{"compound": "Cu4ScY5", "space_group": "P4/mmm", "system": "neutral Cu monovacancy (site 1 of 2), 40-atom cell, from the pure elements", "method": "LDA", "remark": "doubtful: it includes the strain energy of another functional's geometry", "defect formation energy [eV]": 1.26}